| crystal | symmetry | system | method | remark | result |
|---|---|---|---|---|---|
| SnGeS4 | Cmmm | - | MACE-MPA-0 (machine-learned potential) | - | lowest optical phonon at the zone centre (negative if imaginary) -68.68 cm⁻¹ |
| Pd2CuSn | P3m1 | - | PBEsol | - | density of states within about 0.2 eV of the Fermi level 0.479 states/eV per atom; mean Fermi velocity 5.379 10⁵ m/s |
| Zr2MoNb2N5 | R3m | - | r2SCAN+rVV10 | doubtful: it includes the strain energy of another functional's geometry | formation energy -1.37 eV per atom |
| LaYO3 | P3m1 | -1.2% biaxial strain in the (0001) plane | PET-OMat-S (machine-learned potential) | - | volume 15.1 Å³ per atom |
| CuGaBr4 | P2/m | on the lattice of CuGaCl4 | LDA | - | calculated band gap 0.00 eV |
| hcp Ag | P63/mmc | +3% biaxial strain in the (0001) plane, other dimensions held | EAM (force field) | - | lowest optical phonon at the zone centre (negative if imaginary) 75.26 cm⁻¹ |
| Fe6GeAs | R-3m | cell parameters taken from Ru6GeAs | PBEsol | - | density of states within about 0.2 eV of the Fermi level 0.991 states/eV per atom; spin polarisation near the Fermi level -46.12 %; largest spin moment on one atom 2.677 μB |
| Mg2CdIn2SiO8 | Cm | under biaxial strain of +1.6% in the (001) plane | r²SCAN | - | hole mass (harmonic mean over directions) 2.407 m_e; energy relative to the unstrained cell 4.208 meV/atom; mean in-plane stress, positive in tension 3.620 GPa |